formula  symmetry  case  functional  remark  result
Co4B3  C2/c  neutral Co monovacancy (site 1 of 2), 42-atom host supercell  hybrid DFT (HSE06)  doubtful: the cells may be in different spin or electronic states, so their differences needn't come from the stated change  DOS near E_F (about ±0.4 eV) 0.147 states/eV per atom; DOS spin polarization near E_F 45.12 %; total spin magnetic moment of the cell 31 μB; maximum spin magnetic moment on a single atom 1.697 μB
Ca2AuNi3Ge4  P-4m2  neutral Au-on-Ni antisite (5-fold site), 30-atom cell  hybrid DFT (HSE06)  -  DOS near E_F (about ±0.4 eV) 0.355 states/eV per atom
Hf3Ti2Ge3  P6_3/mcm  substitutional Bi impurity at the Ge site, 1/12 substitution  DFT (PBEsol)  -  DOS near E_F (about ±0.4 eV) 0.594 states/eV per atom
AgTlO2  R-3m  substitutional Au impurity at the Ag site, 11.1% Au substitution  DFT (PBEsol)  -  DOS near E_F (about ±0.4 eV) 0.304 states/eV per atom
MgLaScIn  F-43m  -  HSE12  -  DOS near E_F (about ±0.4 eV) 0.512 states/eV per atom
La2Pt4Ga3Si  C222  -  optPBE-vdW  -  DOS near E_F (about ±0.4 eV) 0.535 states/eV per atom
Hf3W3C4Si2  P3m1  neutral Hf monovacancy (site 3 of 3), 48-atom host supercell  MVS  doubtful: the cells may differ in a second way, such as a distortion that only some of them made, so their differences needn't come from the stated change  DOS near E_F (about ±0.4 eV) 0.363 states/eV per atom
In6Al7  R-3m  -  mBEEF  -  DOS near E_F (about ±0.4 eV) 0.384 states/eV per atom
Ru3OsP2O10  C2/m  -  N12  -  DOS near E_F (about ±0.4 eV) 0.216 states/eV per atom
Sr2PdAg3Sb4  P-4m2  Ni substituting for Ag (5-fold site), 16.7% Ni  HSE12  -  DOS near E_F (about ±0.4 eV) 0.306 states/eV per atom
Ba2Mg2Ga  P-1  substitutional Al impurity at the Ga site, 1/6 substitution  DFT (PBEsol)  -  DOS near E_F (about ±0.4 eV) 0.717 states/eV per atom
Ca6InO8  Fm-3m  neutral O monovacancy (6-fold site), 30-atom host supercell  hybrid DFT (HSE06)  -  DOS near E_F (about ±0.4 eV) 0.000 states/eV per atom